DFT results

| Formula | Space group | Case | Theory | Formation enthalpy [eV/atom] |
|---|---|---|---|---|
| Ca0.4Sr0.6Ni4O8 | R-3m, no. 166 | randomly mixed alloy | r²SCAN+U | -1.3 |